Computed values

When rhombohedral K₂Ca₂(CO₃)₃ [R3] is calculated with r²SCAN shifted to the HSE06 gap, the onset of direct absorption at 1 per μm is 7.15 eV, the calculated onset above band gap is 0.44 eV, the onset of direct absorption at 10 per μm is 8.18 eV, the direct absorption at 589 nm is 0.00 per μm and the efficiency of an ideal solar cell 0.5 μm thick by direct absorption is 0.0 %.
We ran r²SCAN+rVV10 shifted to the HSE06 gap on EuGa2I6 [R3] and found that its onset of direct absorption at 1 per μm is 3.07 eV, its calculated onset above band gap is 0.07 eV, its onset of direct absorption at 10 per μm is 4.93 eV, its direct absorption at 589 nm is 0.00 per μm and its efficiency of an ideal solar cell 0.5 μm thick by direct absorption is 3.5 %.
When monoclinic KY₂NbO₆ [C2/m] is calculated with r²SCAN shifted to the HSE06 gap, the onset of direct absorption at 1 per μm is 5.60 eV, the calculated onset above band gap is 0.25 eV, the onset of direct absorption at 10 per μm is 5.83 eV, the direct absorption at 589 nm is 0.00 per μm and the efficiency of an ideal solar cell 0.5 μm thick by direct absorption is 0.0 %.
When monoclinic AcCoPaO₅ [C2/c] is calculated with r²SCAN+U shifted to the HSE06 gap, the onset of direct absorption at 1 per μm is 4.30 eV, the calculated onset above band gap is 0.19 eV, the onset of direct absorption at 10 per μm is 5.23 eV, the direct absorption at 589 nm is 0.00 per μm and the efficiency of an ideal solar cell 0.5 μm thick by direct absorption is 0.0 %.
We ran r²SCAN shifted to the HSE06 gap on hexagonal Tb₃CuSiS₇ [P6₃] (remark: 4f levels left out) and found that its onset of direct absorption at 1 per μm is 3.14 eV, its calculated onset above band gap is 0.47 eV, its onset of direct absorption at 10 per μm is 3.71 eV, its direct absorption at 589 nm is 0.00 per μm and its efficiency of an ideal solar cell 0.5 μm thick by direct absorption is 3.1 %.
We ran r²SCAN shifted to the HSE06 gap on orthorhombic CsCaPdF₆ [Imma] and found that its onset of direct absorption at 1 per μm is 3.16 eV, its calculated onset above band gap is 0.01 eV, its onset of direct absorption at 10 per μm is 3.18 eV, its direct absorption at 589 nm is 0.00 per μm and its efficiency of an ideal solar cell 0.5 μm thick by direct absorption is 3.0 %.
We ran r²SCAN+rVV10 shifted to the HSE06 gap on Rb4K3LiBr8 [R-3m] and found that its onset of direct absorption at 1 per μm is 5.45 eV, its calculated onset above band gap is 0.02 eV, its onset of direct absorption at 10 per μm is 6.24 eV, its direct absorption at 589 nm is 0.00 per μm and its efficiency of an ideal solar cell 0.5 μm thick by direct absorption is 0.0 %.
When triclinic C₃₂H₃₆N₈O₂Tl₂ [P1̄] is calculated with r²SCAN+rVV10 shifted to the HSE06 gap, the onset of direct absorption at 1 per μm is 5.42 eV, the calculated onset above band gap is 0.01 eV, the onset of direct absorption at 10 per μm is 5.47 eV, the direct absorption at 589 nm is 0.00 per μm and the efficiency of an ideal solar cell 0.5 μm thick by direct absorption is 0.0 %.
We ran r²SCAN+rVV10 shifted to the HSE06 gap on orthorhombic C₁₂H₁₂GdNaO₁₂ [C222₁] and found that its onset of direct absorption at 1 per μm is 4.48 eV, its calculated onset above band gap is 0.70 eV, its onset of direct absorption at 10 per μm is 4.53 eV, its direct absorption at 589 nm is 0.00 per μm and its efficiency of an ideal solar cell 0.5 μm thick by direct absorption is 0.0 %.
When rhombohedral Rb₄Ce₃TbS₈ [R3̄m] is calculated with r²SCAN+rVV10 shifted to the HSE06 gap (remark: 4f levels left out), the onset of direct absorption at 1 per μm is 2.99 eV, the calculated onset above band gap is 0.11 eV, the onset of direct absorption at 10 per μm is 5.31 eV, the direct absorption at 589 nm is 0.00 per μm and the efficiency of an ideal solar cell 0.5 μm thick by direct absorption is 4.1 %.
We ran r²SCAN+U+rVV10 shifted to the HSE06 gap on monoclinic CoSeO₃·H₂O [P2₁/c] and found that its onset of direct absorption at 1 per μm is 4.78 eV, its calculated onset above band gap is 0.11 eV, its onset of direct absorption at 10 per μm is 5.56 eV, its direct absorption at 589 nm is 0.00 per μm and its efficiency of an ideal solar cell 0.5 μm thick by direct absorption is 0.0 %.
We ran r²SCAN shifted to the HSE06 gap on trigonal CsKPuF₆ [P3̄1c] and found that its onset of direct absorption at 1 per μm is 6.96 eV, its calculated onset above band gap is 2.96 eV, its onset of direct absorption at 10 per μm is 7.69 eV, its direct absorption at 589 nm is 0.00 per μm and its efficiency of an ideal solar cell 0.5 μm thick by direct absorption is 0.0 %.
When tetragonal CaHAt [P4/nmm] is calculated with r²SCAN shifted to the HSE06 gap + spin-orbit coupling, the onset of direct absorption at 1 per μm is 3.33 eV, the calculated onset above band gap is 0.46 eV, the onset of direct absorption at 10 per μm is 3.67 eV, the direct absorption at 589 nm is 0.00 per μm and the efficiency of an ideal solar cell 0.5 μm thick by direct absorption is 1.8 %.
We ran r²SCAN+U shifted to the HSE06 gap on triclinic Li₂CoW₂O₈ [P1̄] and found that its onset of direct absorption at 1 per μm is 4.25 eV, its calculated onset above band gap is 0.21 eV, its onset of direct absorption at 10 per μm is 4.55 eV, its direct absorption at 589 nm is 0.00 per μm and its efficiency of an ideal solar cell 0.5 μm thick by direct absorption is 0.0 %.
We ran r²SCAN+U shifted to the HSE06 gap on monoclinic Ca₂Mn₃O₈ [C2/m] and found that its onset of direct absorption at 1 per μm is 3.78 eV, its calculated onset above band gap is 0.44 eV, its onset of direct absorption at 10 per μm is 4.12 eV, its direct absorption at 589 nm is 0.00 per μm and its efficiency of an ideal solar cell 0.5 μm thick by direct absorption is 0.7 %.
We ran r²SCAN shifted to the HSE06 gap on Ba3Dy4O9 [R32] (remark: 4f levels left out) and found that its onset of direct absorption at 1 per μm is 4.87 eV, its calculated onset above band gap is 0.16 eV, its onset of direct absorption at 10 per μm is 5.13 eV, its direct absorption at 589 nm is 0.00 per μm and its efficiency of an ideal solar cell 0.5 μm thick by direct absorption is 0.0 %.